DFT-PBEsol run on CsAcSe2 [P63/mmc], +1.6% biaxial strain parallel to (11-20), zero out-of-plane strain finished: elastic strain energy = 4.177 meV/atom, direction-averaged in-plane stress σ_ip (positive for tension) = 1.084 GPa